Calculated properties

Formula	Space group	Case	measured	Theory	Remark	Result
Sc4Ru2InAl	Pmmm	-	-	PBE	-	volume 18.9 A^3/atom
Al	Fm-3m	-	shear modulus = 26 GPa (bulk), Young's modulus = 69 GPa (wire), C11 = 106.9 GPa (single crystal, 293 K, ultrasonic), C12 = 60.41 GPa (single crystal, 298 K)	PBEsol	-	DOS at the Fermi level 0.414 states/eV per atom; ⟨vF⟩ 14.31 10⁵ m/s; polycrystalline shear modulus in the Voigt-Reuss-Hill approximation 30.66 GPa; modulus of elasticity (Hill average) 81.88 GPa; stiffness matrix element C11 117.2 GPa; stiffness matrix element C12 65.57 GPa
cubic perovskite BiFeO3	-	-	BiFeO3 (R3c): ordered moment = 3.8 μB (for Fe, approximate)	PBE	-	density of states N(E) averaged over approximately EF ± 0.2 eV 0.520 states/eV per atom; spin polarization ratio near the Fermi energy -61.17 %; highest spin moment of any atom 2.285 Bohr magnetons
SnO2	-	isolated sheet	-	SevenNet-0 (machine-learned potential)	without LO-TO splitting	maximum zone-center phonon frequency (no LO-TO splitting) 495 cm⁻¹
MgScS2I	I-4m2	-	-	PBE0	-	calculated electronic band gap 3.84 eV
SrPbSc4O8	Amm2	-	-	r2SCAN	-	me* 0.90 m₀
ordered Ta1.6Nb0.4C	C2/m	+1.5% [100] uniaxial strain	-	r2SCAN	-	density of states N(E) averaged over approximately EF ± 0.4 eV 0.268 states/eV per atom
Zn3V2O8	Cmce	+2.4% biaxial strain in the (100) plane, other dimensions held	-	r2SCAN	doubtful	me* 3.23 m₀